Simulation summary

ceria (CeO2) (Fm-3m)
functional: HSE06
ion-clamped dielectric constant: 5.73
refraction index: 2.39
n_max − n_min: 0.000
normal-incidence reflectance below the band gap: 0.169
electronic polarizability: 5.87 Å³ per formula unit
experiment: electronic permittivity = 5.31 (fluorite), refractive index = 2.4